Computed values

| crystal | symmetry | case | theory | remark | valence band maximum below the vacuum level [eV] |
|---|---|---|---|---|---|
| BaHAt | P4/nmm | (100) surface, 7.1 Å film | r²SCAN | - | 4.8 |
| La2FeAlO6 | I4/m | (100) surface, 10.8 Å film | r²SCAN | not the ground state | 5.4 |